r²SCAN+U run on Co3AgTl2F12 in R-3m finished: electron effective mass m* = 11.00 m₀
r²SCAN+rVV10 run on YScC in C2/m finished: stiffness matrix element C46 = -2.1 GPa
r²SCAN run on GaCa in I4/mmm finished: avg. Bader charge (Ca) = 1.29 e, avg. Bader charge (Ga) = -1.29 e
r²SCAN run on Ga4Ru5Ge in P4/mmm finished: ρλ along the worst axis = 9.42 ×10⁻¹⁶ Ω m²
r²SCAN run on LaNi2RhGa4 in R-3m finished: bandwidth of hyperbolic dispersion = 0.00 eV, average interband contribution to Im(ε) in the 800–2500 nm range = 35
r²SCAN run on Zn5Ag4Sc in P4/mmm finished: B0 = 100 GPa
HSE06 run on OsNd2NaO6 in P2_1/c (remark: 4f levels left out) finished: computed smallest direct band-gap energy Eg,dir = 2.76 eV
r²SCAN+rVV10 run on Ba6Sb2AsN in P21/c finished: Bader volume averaged over Ba sites = 31.8 Å3, Bader volume averaged over Sb sites = 63.0 Å3, Bader volume averaged over As sites = 43.8 Å3, Bader volume averaged over N sites = 21.8 Å3